Computed values

Calculations on SnHgSr2 (Pm-3m, no. 221) with LDA (remark: doubtful: it includes the strain energy of another functional's geometry) yield a formation enthalpy of -0.6 eV per atom.
In the lab, AlAs (zincblende, F-43m) shows a static permittivity of 10. Calculations on WZ aluminum arsenide with PBEsol yield a static relative permittivity of 12.
With BLYP, we obtain for BeHg3S4 (P-43m) (remark: without LO-TO splitting) an ω_max(Γ) of 406 cm^-1.
Calculations on Zn5Sr (F-43m, no. 216) (on the lattice of SrAg5) with HISS yield a N(E) within ~0.2 eV of E_F of 0.396 states/eV per atom, an elastic stiffness c11 of 13.49 GPa, an elastic stiffness c12 of 31.12 GPa and an elastic stiffness c44 of -5.75 GPa.